Simulation summary

Ga3Al2As2Sb3 (Imm2, no. 44), +1.8% shear deformation between [001] and [010] by HSE06@PBE => theoretical E_g^dir 0.988 eV
CaPbF4 (R-3m, no. 166) by PBE0@PBE => theoretical E_g^dir 7.051 eV